First-principles data

## cubic ordered In0.25Al0.75P [P-43m, #215], Mo dopant on an In site (Mo_In), atomically ordered alloy
DD-RSH-CAM results
zero-phonon line for hole capture in charge state 0: 1.41 eV
relaxation energy for hole capture in charge state 0: 0.25 eV
average phonon energy ⟨ħω⟩ for hole trapping at a defect of charge 0: 40 meV
lower bound on the Huang–Rhys factor S for hole capture in charge state 0: 6.2
classical nonradiative hole-trapping barrier (defect charge 0 before capture): 1.36 eV
PL peak position for radiative hole capture by the 0 charge state: 1.16 eV

## cubic ZnTe (zinc telluride) [F-43m, #216], Bi dopant on a Zn site (Bi_Zn)
r²SCAN+rVV10 with HSE06 band edges results
zero-phonon line for hole capture in charge state 0: 1.50 eV
relaxation energy for hole capture in charge state 0: 0.47 eV
average phonon energy ⟨ħω⟩ for hole trapping at a defect of charge 0: 9 meV
lower bound on the Huang–Rhys factor S for hole capture in charge state 0: 52.2
classical nonradiative hole-trapping barrier (defect charge 0 before capture): 0.58 eV
emission FWHM at 300 K for hole capture in charge state 0: 0.37 eV

## rhombohedral BTO, W in an interstitial position (W_i)
HSE06 results
remark: a lower state may be missing; an unsure finite-size correction; the guest may have taken a host atom's site; this method missed its lab check on levels
zero-phonon line for hole capture in charge state +5: 2.22 eV
relaxation energy for hole capture in charge state +5: 0.93 eV
PL peak position for radiative hole capture by the +5 charge state: 1.29 eV
emission FWHM at 300 K for hole capture in charge state +5: 0.63 eV

## cubic cadmium telluride, As dopant on a Te site (As_Te)
DD-RSH-CAM results
remark: not converged with the cell's size; a lower state may be missing; this method missed its lab check on levels
zero-phonon line energy E_ZPL for capture of an electron by the defect with charge 0: 1.54 eV
lattice reorganization energy λ (e⁻ capture, initial q = 0): 0.21 eV
⟨ħω⟩ (e⁻ capture, initial q = 0): 18 meV
Huang–Rhys factor (lower bound) for electron capture in the 0 charge state: 11.7
classical nonradiative multiphonon (NMP) barrier for electron capture in charge state 0: 2.10 eV
peak emission energy E_em for electron capture at charge 0 (if radiative): 1.33 eV